Calculations on the Cl_O defect in melt-quenched amorphous InGaZnO4 (quench rate: 270 K/ps) with r2SCAN (remark: a learned potential made the glass; not checked against measurements; some of its traps are shallow in r2SCAN, and may ionise in a larger cell) yield a standard deviation over sites of the Fermi level at which charge states +1 and -1 have equal formation energy of 0.16 eV. With HSE06, we obtain for H interstitial in an amorphous In-Ga mixed oxide (In:Ga = 1:1 by moles of metal) (remark: a learned potential made the glass; not checked against measurements; the RPA puts such levels lower in energy; some of its traps are shallow in r2SCAN, and may ionise in a larger cell) a standard deviation over sites of the Fermi level at which charge states +1 and -1 have equal formation energy of 0.17 eV and a standard deviation of the (+1/-1) charge transition level over sites, after any downhill hop in each charge state of 0.16 eV. Calculations on hydrogen-occupied oxygen vacancy (one H) in a-In-Ga-Zn-O, metal atomic ratio In:Ga:Zn = 2:1:1 with HSE06 (remark: a learned potential made the glass; not checked against measurements; the RPA puts such levels lower in energy; some of its traps are shallow in r2SCAN, and may ionise in a larger cell) yield a standard deviation over sites of the Fermi level at which charge states +1 and -1 have equal formation energy of 0.28 eV and a standard deviation of the (+1/-1) charge transition level over sites, after any downhill hop in each charge state of 0.23 eV. Calculations on N_O in amorphous In-Ga-Zn-O (In:Ga:Zn = 4:1:1) with r2SCAN (remark: a learned potential made the glass; not checked against measurements, and a related check on crystals missed; a single hole may be bound too weakly) yield a standard deviation over sites of the Fermi level at which charge states +1 and 0 have equal formation energy of 0.37 eV, a standard deviation over sites of the Fermi level at which charge states 0 and -1 have equal formation energy of 0.33 eV, a width (standard deviation) of the distribution over sites of VBM-referenced (+1/0) transition levels of 0.40 eV and a width (standard deviation) of the distribution over sites of VBM-referenced (0/-1) transition levels of 0.29 eV. Calculations on a substitutional chlorine impurity (Cl_O) in an amorphous oxide of In and Zn in the atomic ratio 1:1 with HISS (remark: a learned potential made the glass; not checked against measurements; some sites trap no further electrons; some of its traps are shallow in r2SCAN, and may ionise in a larger cell) yield a standard deviation over sites of the Fermi level at which charge states +1 and -1 have equal formation energy of 0.33 eV. Calculations on N on O's site in amorphous Ga-Zn oxide (Ga:Zn = 1:5) with r2SCAN (remark: a learned potential made the glass; not checked against measurements, and a related check on crystals missed; a single hole may be bound too weakly) yield a standard deviation over sites of the Fermi level at which charge states +1 and 0 have equal formation energy of 0.50 eV, a standard deviation over sites of the Fermi level at which charge states 0 and -1 have equal formation energy of 0.28 eV, a width (standard deviation) of the distribution over sites of VBM-referenced (+1/0) transition levels of 0.52 eV and a width (standard deviation) of the distribution over sites of VBM-referenced (0/-1) transition levels of 0.29 eV.